Formula; Theory; Remark; Energy relative to the free gas (dissociated and chemisorbed) [eV]
one H2 molecule on free-standing graphene with a single C vacancy; rev-vdW-DF2 on r2SCAN+rVV10 geometries; "r2SCAN+rVV10 missed its lab check on the few such cases measured; one such state, which may not be the lowest"; -2.92